Relaxed structures from a DFT study of H2 adsorbed on Al-terminated Al3Ti(110) precovered with 3.6 N(CH3)2 per nm²

They can include metastable forms and reference structures, such as a clean host or a free molecule. Learned potentials proposed many of the starting structures, and made any amorphous part.

A slab (Al66C10H32N5Ti18), relaxed in rev-vdW-DF2 with the first 48 atoms held:
131
Lattice="10.842 0 0 -2.7105 12.9145 0 0 0 27.5" pbc="T T F"
Al 1.355 2.152 6
Al 4.066 2.152 6
Al 6.776 2.152 6
Al 9.487 2.152 6
Al -1.355 6.457 6
Al 1.355 6.457 6
Al 4.066 6.457 6
Al 6.776 6.457 6
Al -1.355 10.762 6
Al 1.355 10.762 6
Al 4.066 10.762 6
Al 6.776 10.762 6
Al 0 0 7.355
Ti 2.711 0 7.355
Al 5.421 0 7.355
Ti 8.132 0 7.355
Ti 0 4.305 7.355
Al 2.71 4.305 7.355
Ti 5.421 4.305 7.355
Al 8.132 4.305 7.355
Al 0 8.61 7.355
Ti 2.711 8.61 7.355
Al 5.421 8.61 7.355
Ti 8.131 8.61 7.355
Al 1.355 2.152 8.71
Al 4.066 2.152 8.71
Al 6.776 2.152 8.71
Al 9.487 2.152 8.71
Al -1.355 6.457 8.71
Al 1.355 6.457 8.71
Al 4.066 6.457 8.71
Al 6.776 6.457 8.71
Al -1.355 10.762 8.71
Al 1.355 10.762 8.71
Al 4.066 10.762 8.71
Al 6.776 10.762 8.71
Ti 0 0 10.066
Al 2.711 0 10.066
Ti 5.421 0 10.066
Al 8.132 0 10.066
Al 0 4.305 10.066
Ti 2.71 4.305 10.066
Al 5.421 4.305 10.066
Ti 8.132 4.305 10.066
Ti 0 8.61 10.066
Al 2.711 8.61 10.066
Ti 5.421 8.61 10.066
Al 8.131 8.61 10.066
Al 1.362 2.158 11.427
Al 4.06 2.159 11.418
Al 6.783 2.161 11.42
Al 9.479 2.16 11.43
Al -1.346 6.465 11.424
Al 1.348 6.464 11.417
Al 4.072 6.467 11.415
Al 6.77 6.468 11.423
Al -1.366 10.765 11.407
Al 1.352 10.763 11.395
Al 4.069 10.764 11.398
Al 6.788 10.766 11.407
Ti 0.001 4.269 12.735
Ti 5.422 4.298 12.713
Ti 8.133 8.581 12.708
Ti 0.006 12.866 12.716
Ti 5.417 12.869 12.719
Ti 2.711 8.609 12.758
Al 2.708 4.295 12.93
Al 8.136 4.319 12.947
Al -0.009 8.61 12.878
Al 5.431 8.613 12.875
Al 8.132 12.906 12.918
Al 5.422 0.013 13.018
Al 1.365 10.749 14.034
Al 4.056 10.752 14.041
Al 4.096 2.201 14.114
Al 6.75 2.21 14.116
Al 1.375 6.489 14.119
Al 4.047 6.492 14.117
Al -1.343 10.769 14.117
Al 6.767 10.769 14.117
Al 1.351 2.144 14.155
Al 9.489 2.155 14.158
Al -1.358 6.524 14.157
Al 6.777 6.526 14.158
N 2.763 2.136 15.623
N 8.079 2.163 15.629
N 0.05 6.593 15.633
N 5.368 6.616 15.633
N 8.133 10.823 15.621
H 2.856 0.019 15.806
H 7.985 0.047 15.825
H 5.315 8.731 15.843
H -0.005 0.019 15.898
H 0.109 8.707 15.855
H 8.136 8.718 15.921
H 2.69 4.225 15.981
H 8.151 4.256 15.973
H -0.007 4.496 15.952
H 5.422 4.524 15.967
C 2.928 0.917 16.438
C 7.921 0.948 16.453
C 2.741 3.281 16.545
C 8.1 3.317 16.543
C 0.037 5.429 16.535
C 5.379 5.46 16.544
C 0.188 7.798 16.47
C 5.229 7.827 16.461
C 8.137 9.648 16.511
C 8.127 12.009 16.495
H 3.918 0.914 16.934
H 6.936 0.949 16.959
H 1.173 7.809 16.973
H 4.24 7.843 16.958
H -1.827 12.004 17.149
H 7.232 12 17.141
H 2.153 0.872 17.223
H 8.704 0.907 17.231
H 1.865 3.218 17.216
H 3.649 3.289 17.173
H 7.191 3.329 17.17
H 8.976 3.259 17.216
H 0.947 5.417 17.163
H -0.838 5.474 17.21
H 4.469 5.455 17.171
H 6.253 5.509 17.219
H -0.596 7.819 17.247
H 6.008 7.847 17.243
H -1.813 9.664 17.16
H 7.247 9.662 17.164
H 1.182 10.823 17.461
H 0.99 10.865 18.189

A slab (Al66C10H32N5Ti18), relaxed in rev-vdW-DF2 with the first 48 atoms held:
131
Lattice="10.842 0 0 -2.7105 12.9145 0 0 0 27.5" pbc="T T F"
Al 1.355 2.152 6
Al 4.066 2.152 6
Al 6.776 2.152 6
Al 9.487 2.152 6
Al -1.355 6.457 6
Al 1.355 6.457 6
Al 4.066 6.457 6
Al 6.776 6.457 6
Al -1.355 10.762 6
Al 1.355 10.762 6
Al 4.066 10.762 6
Al 6.776 10.762 6
Al 0 0 7.355
Ti 2.711 0 7.355
Al 5.421 0 7.355
Ti 8.132 0 7.355
Ti 0 4.305 7.355
Al 2.71 4.305 7.355
Ti 5.421 4.305 7.355
Al 8.132 4.305 7.355
Al 0 8.61 7.355
Ti 2.711 8.61 7.355
Al 5.421 8.61 7.355
Ti 8.131 8.61 7.355
Al 1.355 2.152 8.71
Al 4.066 2.152 8.71
Al 6.776 2.152 8.71
Al 9.487 2.152 8.71
Al -1.355 6.457 8.71
Al 1.355 6.457 8.71
Al 4.066 6.457 8.71
Al 6.776 6.457 8.71
Al -1.355 10.762 8.71
Al 1.355 10.762 8.71
Al 4.066 10.762 8.71
Al 6.776 10.762 8.71
Ti 0 0 10.066
Al 2.711 0 10.066
Ti 5.421 0 10.066
Al 8.132 0 10.066
Al 0 4.305 10.066
Ti 2.71 4.305 10.066
Al 5.421 4.305 10.066
Ti 8.132 4.305 10.066
Ti 0 8.61 10.066
Al 2.711 8.61 10.066
Ti 5.421 8.61 10.066
Al 8.131 8.61 10.066
Al 1.353 2.154 11.397
Al 4.069 2.154 11.396
Al 6.788 2.156 11.407
Al 9.476 2.156 11.407
Al -1.348 6.462 11.427
Al 1.349 6.464 11.418
Al 4.073 6.466 11.42
Al 6.769 6.465 11.43
Al -1.362 10.769 11.417
Al 1.362 10.772 11.415
Al 4.06 10.773 11.423
Al 6.786 10.77 11.424
Ti 0.006 4.257 12.717
Ti 5.417 4.26 12.718
Ti 2.713 8.603 12.713
Ti 8.133 8.575 12.735
Ti 5.423 12.886 12.708
Ti 2.712 0 12.758
Al 5.432 0.003 12.874
Al 10.834 0.001 12.878
Al 8.132 4.297 12.918
Al -0.002 8.601 12.93
Al 5.426 8.624 12.947
Al 2.711 4.318 13.018
Al 1.366 2.139 14.04
Al 4.057 2.143 14.035
Al 6.766 2.16 14.116
Al 9.498 2.159 14.118
Al 1.387 6.507 14.114
Al 4.04 6.515 14.116
Al -1.334 10.795 14.12
Al 1.338 10.797 14.117
Al 6.78 6.46 14.158
Al 9.484 6.45 14.155
Al 4.068 10.832 14.157
Al 6.775 10.83 14.157
N 8.131 2.214 15.621
N 0.055 6.442 15.623
N 5.37 6.469 15.629
N 2.659 10.921 15.632
N 8.184 10.899 15.633
H 5.318 0.122 15.84
H 0.146 4.324 15.808
H 5.275 4.354 15.825
H 0.111 0.098 15.857
H 8.137 0.109 15.921
H 8.129 4.324 15.897
H -0.018 8.53 15.98
H 5.444 8.563 15.972
H 2.713 8.829 15.968
H 8.128 8.802 15.953
C 0.217 5.222 16.439
C 8.138 1.039 16.512
C 8.127 3.4 16.495
C 5.211 5.255 16.452
C 0.032 7.587 16.545
C 5.393 7.623 16.542
C 8.171 9.734 16.536
C 2.67 9.766 16.544
C -2.522 12.104 16.471
C 2.519 12.132 16.459
H 1.207 5.219 16.937
H 4.225 5.257 16.957
H -1.537 12.115 16.976
H 1.53 12.15 16.954
H 7.234 3.393 17.142
H 9.017 3.394 17.147
H 7.25 1.052 17.167
H 9.033 1.056 17.157
H -0.559 5.179 17.222
H 5.992 5.213 17.231
H -0.844 7.524 17.216
H 0.941 7.595 17.173
H 4.483 7.637 17.169
H 6.268 7.565 17.215
H -1.761 9.724 17.163
H 1.76 9.761 17.171
H 3.544 9.816 17.22
H 7.297 9.779 17.21
H 7.535 12.123 17.247
H 3.296 12.154 17.243
H 4.309 2.236 17.449
H 4.489 2.269 18.18

A slab (Al66C10H32N5Ti18), relaxed in rev-vdW-DF2 with the first 48 atoms held:
131
Lattice="10.842 0 0 -2.7105 12.9145 0 0 0 27.5" pbc="T T F"
Al 1.355 2.152 6
Al 4.066 2.152 6
Al 6.776 2.152 6
Al 9.487 2.152 6
Al -1.355 6.457 6
Al 1.355 6.457 6
Al 4.066 6.457 6
Al 6.776 6.457 6
Al -1.355 10.762 6
Al 1.355 10.762 6
Al 4.066 10.762 6
Al 6.776 10.762 6
Al 0 0 7.355
Ti 2.711 0 7.355
Al 5.421 0 7.355
Ti 8.132 0 7.355
Ti 0 4.305 7.355
Al 2.71 4.305 7.355
Ti 5.421 4.305 7.355
Al 8.132 4.305 7.355
Al 0 8.61 7.355
Ti 2.711 8.61 7.355
Al 5.421 8.61 7.355
Ti 8.131 8.61 7.355
Al 1.355 2.152 8.71
Al 4.066 2.152 8.71
Al 6.776 2.152 8.71
Al 9.487 2.152 8.71
Al -1.355 6.457 8.71
Al 1.355 6.457 8.71
Al 4.066 6.457 8.71
Al 6.776 6.457 8.71
Al -1.355 10.762 8.71
Al 1.355 10.762 8.71
Al 4.066 10.762 8.71
Al 6.776 10.762 8.71
Ti 0 0 10.066
Al 2.711 0 10.066
Ti 5.421 0 10.066
Al 8.132 0 10.066
Al 0 4.305 10.066
Ti 2.71 4.305 10.066
Al 5.421 4.305 10.066
Ti 8.132 4.305 10.066
Ti 0 8.61 10.066
Al 2.711 8.61 10.066
Ti 5.421 8.61 10.066
Al 8.131 8.61 10.066
Al 1.362 2.158 11.427
Al 4.059 2.159 11.417
Al 6.783 2.16 11.419
Al 9.479 2.16 11.43
Al -1.346 6.465 11.424
Al 1.348 6.464 11.417
Al 4.072 6.467 11.415
Al 6.77 6.468 11.423
Al -1.366 10.765 11.407
Al 1.353 10.763 11.397
Al 4.069 10.764 11.398
Al 6.788 10.766 11.406
Ti 0.001 4.269 12.735
Ti 5.422 4.299 12.713
Ti 8.133 8.582 12.708
Ti 0.005 12.866 12.716
Ti 5.417 12.869 12.718
Ti 2.71 8.609 12.758
Al 2.708 4.296 12.93
Al 8.136 4.319 12.946
Al -0.009 8.61 12.88
Al 5.431 8.614 12.874
Al 8.132 12.907 12.917
Al 5.421 0.011 13.016
Al 1.365 10.748 14.04
Al 4.056 10.752 14.041
Al 4.096 2.2 14.111
Al 6.749 2.21 14.113
Al 1.375 6.489 14.12
Al 4.047 6.493 14.117
Al -1.344 10.77 14.118
Al 6.766 10.77 14.117
Al 1.352 2.145 14.155
Al 9.489 2.154 14.158
Al -1.358 6.523 14.157
Al 6.777 6.527 14.157
N 2.767 2.135 15.62
N 8.075 2.162 15.627
N 0.05 6.588 15.634
N 5.368 6.62 15.633
N 8.131 10.828 15.623
H 2.855 0.017 15.801
H 7.978 0.046 15.821
H 5.321 8.735 15.84
H 10.832 0.024 15.898
H -0.005 4.489 15.948
H 0.108 8.701 15.861
H 8.139 8.723 15.925
H 2.704 4.223 15.979
H 8.141 4.256 15.97
H 5.42 4.528 15.97
C 2.933 0.913 16.433
C 7.91 0.946 16.449
C 2.753 3.28 16.543
C 8.09 3.316 16.541
C 0.038 5.421 16.534
C 5.378 5.465 16.546
C 0.182 7.791 16.474
C 5.233 7.831 16.459
C 8.14 9.653 16.514
C 8.123 12.014 16.496
H 3.926 0.906 16.923
H 6.921 0.947 16.947
H 1.165 7.801 16.983
H 4.244 7.851 16.957
H -1.83 12.012 17.15
H 7.229 12.005 17.143
H 2.163 0.869 17.223
H 8.686 0.903 17.233
H 1.881 3.221 17.219
H 3.665 3.284 17.166
H 7.178 3.327 17.164
H 8.962 3.262 17.218
H 0.947 5.409 17.162
H -0.837 5.464 17.208
H 4.468 5.462 17.173
H 6.252 5.514 17.221
H -0.606 7.809 17.247
H 6.012 7.851 17.241
H -1.807 9.672 17.159
H 7.253 9.667 17.171
H -0.006 1.85 18.635
H 0.021 1.741 19.378

A slab (Al66C10H32N5Ti18), relaxed in rev-vdW-DF2 with the first 48 atoms held:
131
Lattice="10.842 0 0 -2.7105 12.9145 0 0 0 27.5" pbc="T T F"
Al 1.355 2.152 6
Al 4.066 2.152 6
Al 6.776 2.152 6
Al 9.487 2.152 6
Al -1.355 6.457 6
Al 1.355 6.457 6
Al 4.066 6.457 6
Al 6.776 6.457 6
Al -1.355 10.762 6
Al 1.355 10.762 6
Al 4.066 10.762 6
Al 6.776 10.762 6
Al 0 0 7.355
Ti 2.711 0 7.355
Al 5.421 0 7.355
Ti 8.132 0 7.355
Ti 0 4.305 7.355
Al 2.71 4.305 7.355
Ti 5.421 4.305 7.355
Al 8.132 4.305 7.355
Al 0 8.61 7.355
Ti 2.711 8.61 7.355
Al 5.421 8.61 7.355
Ti 8.131 8.61 7.355
Al 1.355 2.152 8.71
Al 4.066 2.152 8.71
Al 6.776 2.152 8.71
Al 9.487 2.152 8.71
Al -1.355 6.457 8.71
Al 1.355 6.457 8.71
Al 4.066 6.457 8.71
Al 6.776 6.457 8.71
Al -1.355 10.762 8.71
Al 1.355 10.762 8.71
Al 4.066 10.762 8.71
Al 6.776 10.762 8.71
Ti 0 0 10.066
Al 2.711 0 10.066
Ti 5.421 0 10.066
Al 8.132 0 10.066
Al 0 4.305 10.066
Ti 2.71 4.305 10.066
Al 5.421 4.305 10.066
Ti 8.132 4.305 10.066
Ti 0 8.61 10.066
Al 2.711 8.61 10.066
Ti 5.421 8.61 10.066
Al 8.131 8.61 10.066
Al 1.362 2.157 11.427
Al 4.059 2.158 11.417
Al 6.783 2.16 11.419
Al 9.479 2.16 11.43
Al -1.346 6.464 11.424
Al 1.348 6.464 11.417
Al 4.072 6.467 11.415
Al 6.77 6.468 11.423
Al -1.366 10.765 11.407
Al 1.352 10.763 11.397
Al 4.069 10.763 11.398
Al 6.787 10.766 11.406
Ti 0 4.269 12.735
Ti 5.422 4.298 12.713
Ti 8.133 8.581 12.708
Ti 0.005 12.866 12.716
Ti 5.417 12.868 12.718
Ti 2.71 8.609 12.759
Al 2.708 4.296 12.93
Al 8.136 4.318 12.946
Al -0.009 8.609 12.88
Al 5.431 8.613 12.874
Al 8.131 12.906 12.917
Al 5.421 0.011 13.017
Al 1.365 10.747 14.04
Al 4.056 10.751 14.04
Al 4.096 2.2 14.111
Al 6.748 2.21 14.113
Al 1.375 6.489 14.12
Al 4.047 6.492 14.117
Al -1.344 10.769 14.117
Al 6.766 10.769 14.117
Al 1.351 2.144 14.155
Al 9.488 2.153 14.158
Al -1.358 6.522 14.157
Al 6.777 6.526 14.157
N 2.767 2.133 15.62
N 8.074 2.16 15.627
N 0.049 6.588 15.634
N 5.368 6.617 15.632
N 8.131 10.826 15.622
H 2.859 0.015 15.799
H 7.976 0.044 15.817
H 5.317 8.732 15.842
H -0.005 0.021 15.898
H -0.006 4.489 15.948
H 0.106 8.701 15.861
H 8.135 8.721 15.922
H 2.701 4.221 15.98
H 8.143 4.253 15.972
H 5.422 4.524 15.967
C 2.935 0.912 16.432
C 7.909 0.943 16.447
C 2.751 3.278 16.544
C 8.091 3.313 16.542
C 0.037 5.421 16.534
C 5.379 5.461 16.544
C 0.182 7.791 16.474
C 5.231 7.827 16.461
C 8.136 9.65 16.512
C 8.126 12.011 16.495
H 3.929 0.906 16.922
H 6.919 0.944 16.945
H 1.164 7.801 16.983
H 4.242 7.845 16.958
H -1.827 12.006 17.149
H 7.232 12.003 17.142
H 2.166 0.865 17.222
H 8.684 0.898 17.231
H 1.879 3.218 17.22
H 3.663 3.283 17.168
H 7.18 3.324 17.166
H 8.963 3.257 17.218
H 0.947 5.408 17.162
H -0.837 5.463 17.209
H 4.47 5.456 17.172
H 6.254 5.51 17.219
H -0.607 7.809 17.247
H 6.01 7.848 17.242
H -1.811 9.667 17.159
H 7.248 9.665 17.167
H 0.031 1.775 18.61
H 0.004 1.613 19.343
